DFT results

Zn2Sc2O5 (P63/mmc), -2.25% biaxial strain in the (11-20) plane, other dimensions held by rigid-ion Morse (force field) => strain-induced change in total energy 14.17 meV per atom, average of the two in-plane principal stresses (tension taken as positive) -8.595 GPa
KTaO$_{3}$ (No. 221), +1.6% (001) biaxial strain, out-of-plane dimension fixed by MACE-MPA-0 (machine-learned potential) => strain-induced change in total energy 8.908 meV per atom, average of the two in-plane principal stresses (tension taken as positive) 6.545 GPa
Fe$_{7}$Pd (No. 65), under uniaxial strain of +2% in the [100] direction, other dimensions fixed by CHGNet 0.3.0 (machine-learned potential) => strain-induced change in total energy 2.362 meV per atom, longitudinal stress in uniaxial tension (+) or compression (−) 3.137 GPa
HfZrTi$_{2}$O$_{8}$ (No. 21), biaxial ε$_{∥}$ = -2%, (100) plane by PBE => strain-induced change in total energy 6.658 meV per atom, average of the two in-plane principal stresses (tension taken as positive) -3.935 GPa
RbCdF$_{3}$ (No. 221), biaxial ε$_{∥}$ = -2.25%, (110) plane by RPBE => strain-induced change in total energy 5.435 meV per atom, average of the two in-plane principal stresses (tension taken as positive) -1.866 GPa
Si$_{2}$N$_{2}$O (No. 36), biaxial ε$_{∥}$ = -3%, (010) plane by PBEsol => strain-induced change in total energy 21.75 meV per atom, average of the two in-plane principal stresses (tension taken as positive) -9.434 GPa
HfZrO4 (Cmmm), +3% biaxial strain in the (001) plane by PBE => strain-induced change in total energy 22.81 meV per atom, average of the two in-plane principal stresses (tension taken as positive) 9.121 GPa
cubic BaZrO$_{3}$ (No. 221), biaxial ε$_{∥}$ = +1%, (110) plane by PBEsol => strain-induced change in total energy 2.658 meV per atom, average of the two in-plane principal stresses (tension taken as positive) 3.076 GPa
Ta2W2CN3 (Imm2), +1.2% uniaxial strain along [100] by SevenNet-0 (machine-learned potential) => strain-induced change in total energy 1.706 meV per atom, longitudinal stress in uniaxial tension (+) or compression (−) 4.161 GPa
W$_{2}$MoSi$_{6}$ (No. 21), biaxial ε$_{∥}$ = -0.8%, (100) plane by r2SCAN => strain-induced change in total energy 3.064 meV per atom, average of the two in-plane principal stresses (tension taken as positive) -4.551 GPa
GeSi5 (Imm2), +3.6% shear strain between [100] and [001] by GFN1-xTB (tight binding) => strain-induced change in total energy 4.907 meV per atom, shear stress σ$_{s}$ 1.949 GPa
Ir$_{5}$B$_{4}$ (No. 194), biaxial ε$_{∥}$ = +2%, (0001) plane by PET-OMAD-S (machine-learned potential) => strain-induced change in total energy 7.421 meV per atom, average of the two in-plane principal stresses (tension taken as positive) 5.856 GPa
SiGe7 (Pmm2), -1% biaxial strain in the (100) plane by PBE => strain-induced change in total energy 1.903 meV per atom, average of the two in-plane principal stresses (tension taken as positive) -1.433 GPa
FePtNi$_{6}$ (No. 123), biaxial ε$_{∥}$ = +4.5%, (001) plane by PET-OMat-S (machine-learned potential) => strain-induced change in total energy 28.49 meV per atom, average of the two in-plane principal stresses (tension taken as positive) 7.756 GPa
SnGeSiSe6 (P2), +1.6% biaxial strain in the (100) plane by PBEsol => strain-induced change in total energy 1.837 meV per atom, average of the two in-plane principal stresses (tension taken as positive) 0.537 GPa
CdZn$_{2}$S$_{3}$ (No. 156), under uniaxial strain of -3.6% in the [1$\bar{1}$00] direction, other dimensions fixed by Stillinger-Weber (force field) => strain-induced change in total energy 10.88 meV per atom, longitudinal stress in uniaxial tension (+) or compression (−) -4.388 GPa
ScZnAlO$_{4}$ (No. 160), biaxial ε$_{∥}$ = +1%, (0001) plane by r2SCAN => strain-induced change in total energy 2.011 meV per atom, average of the two in-plane principal stresses (tension taken as positive) 3.009 GPa
Cu2O (Pn-3m), +4.5% shear strain between [001] and [110] by PET-OMat-S (machine-learned potential) => strain-induced change in total energy -0.661 meV per atom, shear stress σ$_{s}$ -0.499 GPa
FeNiB$_{2}$ (No. 11), -0.8% strain applied along the [001] axis by PET-OMat-S (machine-learned potential) => strain-induced change in total energy 0.391 meV per atom, longitudinal stress in uniaxial tension (+) or compression (−) -1.952 GPa
ZnIn2S4 (Fd-3m), -0.8% uniaxial strain along [111] by LDA => strain-induced change in total energy 0.508 meV per atom, longitudinal stress in uniaxial tension (+) or compression (−) -0.916 GPa
ordered Zr$_{0.25}$Ti$_{0.75}$O$_{2}$ (No. 12), biaxial ε$_{∥}$ = +1%, (001) plane by PET-MAD-S 1.6 (machine-learned potential) => strain-induced change in total energy 2.079 meV per atom, average of the two in-plane principal stresses (tension taken as positive) 3.094 GPa
YAgSTe (No. 25), biaxial ε$_{∥}$ = +1%, (001) plane by PET-OMat-S+D3(BJ) (machine-learned potential) => strain-induced change in total energy 1.232 meV per atom, average of the two in-plane principal stresses (tension taken as positive) 0.794 GPa
ordered Ge$_{0.75}$Si$_{0.25}$ (No. 156), biaxial ε$_{∥}$ = +0.75%, (0001) plane by LDA => strain-induced change in total energy 1.469 meV per atom, average of the two in-plane principal stresses (tension taken as positive) 1.464 GPa
InGaNAs (No. 156), +2.4% strain applied along the [1$\bar{1}$00] axis by revTPSS (remark: doubtful: it includes the strain energy of another functional's geometry) => strain-induced change in total energy 2.190 meV per atom
Zn$_{2}$SnGeO$_{6}$ (No. 146), biaxial ε$_{∥}$ = +1.5%, (0001) plane by rigid-ion Morse (force field) => strain-induced change in total energy 5.880 meV per atom, average of the two in-plane principal stresses (tension taken as positive) 5.904 GPa
Bi$_{2}$RuFeO$_{6}$ (No. 146), under uniaxial strain of +3.6% in the [0001] direction, other dimensions fixed by MACE-MPA-0 (machine-learned potential) (remark: doubtful: the cells may differ in a second way, such as a distortion that only some of them made, so their differences needn't come from the stated change) => strain-induced change in total energy 2.716 meV per atom, longitudinal stress in uniaxial tension (+) or compression (−) 2.906 GPa
In2NP (R3m), +2% biaxial strain in the (0001) plane, other dimensions held by WC => strain-induced change in total energy 9.169 meV per atom, average of the two in-plane principal stresses (tension taken as positive) 3.406 GPa
Hf$_{2}$PdH$_{2}$ (No. 139), biaxial ε$_{∥}$ = +3%, (001) plane by SevenNet-l3i5 (machine-learned potential) => strain-induced change in total energy 4.398 meV per atom, average of the two in-plane principal stresses (tension taken as positive) 1.827 GPa
SnGeSi$_{2}$O$_{8}$ (No. 5), +3% (001) biaxial strain, out-of-plane dimension fixed by r2SCAN => strain-induced change in total energy 3.332 meV per atom, average of the two in-plane principal stresses (tension taken as positive) 1.129 GPa
Cr$_{2}$Tl (No. 139), +3% (001) biaxial strain, out-of-plane dimension fixed by PET-MAD-S 1.6 (machine-learned potential) => strain-induced change in total energy 27.47 meV per atom, average of the two in-plane principal stresses (tension taken as positive) 9.202 GPa
CuInW$_{2}$O$_{8}$ (No. 15), biaxial ε$_{∥}$ = -0.5%, (001) plane by PET-OMAD-S (machine-learned potential) => strain-induced change in total energy 0.320 meV per atom, average of the two in-plane principal stresses (tension taken as positive) -0.865 GPa
In$_{2}$Ga$_{2}$SSe$_{3}$ (No. 156), biaxial ε$_{∥}$ = -1%, (0001) plane by PBE+D4 => strain-induced change in total energy 1.619 meV per atom, average of the two in-plane principal stresses (tension taken as positive) -1.034 GPa